Calculated properties

Task: estimate the PET-OMAD-S (machine-learned potential) result for Cu2InBSe4 (I-4).
Answer: aggregate shear-wave velocity V_S 2.266 km s⁻¹ and θ_D from elastic constants 277.6 K

Q: What does MS2 give for Mg3YPd4 (P4/mmm) (remark: doubtful: it includes the strain energy of another functional's geometry)?
A: The E_f is -0.71 eV per atom.